When SScTe2 (No. 63) is calculated with r2SCAN+D4, the crystal density is 5.44 g/cm^3, the decomposition energy (negative if stable) is 271 meV/atom and the DOS at the Fermi level is 0.16 per eV per atom.
We ran DFT (PBEsol) on Ti3SbH (Pm-3m) and found that its crystal density is 6.39 g/cm^3, its decomposition energy (negative if stable) is -14 meV/atom and its DOS at the Fermi level is 1.04 per eV per atom.
We ran r2SCAN+U on Li2Ni3SnO8 (C2/m) and found that its crystal density is 5.10 g/cm^3 and its decomposition energy (negative if stable) is 42 meV/atom.
When As2O2Sr2Zn3 (No. 139) is calculated with r2SCAN+rVV10, the crystal density is 5.91 g/cm^3, the decomposition energy (negative if stable) is -12 meV/atom and the atomization energy per atom is 3.83 eV atom⁻¹.
When Zr12Zn12F (F-43m) (no spin) is calculated with r2SCAN meta-GGA, the crystal density is 7.20 g/cm^3, the atomization energy per atom is 3.93 eV atom⁻¹ and the DOS at the Fermi level is 0.658 per eV per atom.
When Mg7Al22O40 (Cm) is calculated with r2SCAN meta-GGA, the crystal density is 3.60 g/cm^3, the decomposition energy (negative if stable) is 32 meV/atom and the atomization energy per atom is 6.20 eV atom⁻¹.
When beta-Zn2V2O7 (C2/m) is calculated with r2SCAN meta-GGA, the crystal density is 4.30 g/cm^3, the decomposition energy (negative if stable) is 23 meV/atom and the atomization energy per atom is 5.12 eV atom⁻¹.
We ran r2SCAN meta-GGA on the zirconium iron silicide Zr2Fe3Si (No. 194) and found that its crystal density is 7.15 g/cm^3, its decomposition energy (negative if stable) is -4 meV/atom, its atomization energy per atom is 5.46 eV atom⁻¹ and its DOS at the Fermi level is 0.43 per eV per atom.